Simulation summary

Hg(ClO₃)(OH) in Pbcm, no. 57 by r2SCAN+rVV10 and r2SCAN -> electron Frohlich coupling 5.77, hole Frohlich coupling 8.49, mean longitudinal polar phonon 29 meV
Cu₂CdSiSeS₃ in Cm, no. 8, temperature: 300 K by r2SCAN meta-GGA -> lattice thermal conductivity within one 100 nm grain (a) 1.9 W/(m K), lattice thermal conductivity within one 100 nm grain (b) 1.9 W/(m K), lattice thermal conductivity within one 100 nm grain (c) 1.6 W/(m K)